formula; space group; theory; remark; ΔH_mix relative to BiSb₃STe₅ (Cm) and BiSb₃SSe₅ (Cm) [meV/atom]
monoclinic BiSb₃STe₂Se₃; Cm; MACE-MPA-0 (machine-learned potential); doubtful: it includes the strain energy of another functional's geometry; 13.89